Computed values

| Crystal | Space group | Case | Theory | Calculated electronic band gap [eV] |
|---|---|---|---|---|
| CdMg$_{3}$Ge$_{2}$ | Pn-3m, no. 224 | - | HSE06 | 0.00 |
| ZnPt$_{4}$Fe(1 0 1) surface | P4/mmm, no. 123 | 10.6 Å film | PBEsol | 0.00 |
| okayamalite (Ca$_{2}$B$_{2}$SiO$_{7}$) | - | (1 0 0)-oriented surface, 10.6 Å film | HSE06 | 6.07 |
| Ir$_{5}$Cr | Cmmm, no. 65 | - | HSE06 | 0.00 |
| Ni$_{9}$Zr$_{2}$Y | R-3m, no. 166 | - | HISS | 0.00 |
| BiIn$_{2}$Te | Cmcm, no. 63 | - | SG4 | 0.00 |
| LaPd4Sn6 | - | (001) film, about 10 Å thick (on the ordered crystal's own axes), with Ge for the outermost Sn | PBEsol+DMFT | 0.00 |
| HgAgRbTe$_{2}$(1 0 0) surface | C2/m, no. 12 | 13.7 Å film | HSE06 | 1.07 |
| Ni$_{5}$S$_{7}$O | Cm, no. 8 | - | HSE12s | 0.00 |
| NiCaO | P4$_{2}$/mmc, no. 131 | - | HISS | 0.00 |
| Co$_{2}$CaSi$_{2}$(1 0 0) surface | I4/mmm, no. 139 | 5.8 Å film | HSEsol | 0.00 |
| CuFeHf$_{2}$(1 1 0) surface | Fm-3m, no. 225 | 8.9 Å film | HSE06 | 0.00 |
| ZnSnSSe | P3m1, no. 156 | - | TASK | 1.76 |
| Zn$_{4}$Mg$_{5}$(1 0 0) surface | I4/mmm, no. 139 | 13.1 Å film | r²SCAN | 0.00 |
| Cs2TeI4 | I4/mmm | (101) surface, 19.3 Å film | PBEsol | 1.53 |
| Nb$_{2}$Se | P4/nmm, no. 129 | - | MS-PBEl | 0.00 |
| KInS | Cmcm | (001) surface, 15.0 Å film | HSE06 | 1.04 |
| PtRh$_{2}$ | P-3m1, no. 164 | - | PBEsol | 0.00 |
| AuMg$_{2}$Ba(0 0 1) surface | Cmcm, no. 63 | 12.6 Å film | HSE06 | 0.00 |
| Co5CuGa4 | P4/mmm | (110) surface, 8.0 Å film | HSEsol | 0.00 |
| InSbTe$_{2}$ | P2$_{1}$/m, no. 11 | - | HSE06 | 0.00 |
| CdHgTe2 | Cm | - | HSE06 | 0.61 |
| Li4ZnN2 | C2/m | - | HSE06 | 2.08 |
| La$_{2}$AsTe | R-3m, no. 166 | - | HSE06 | 0.00 |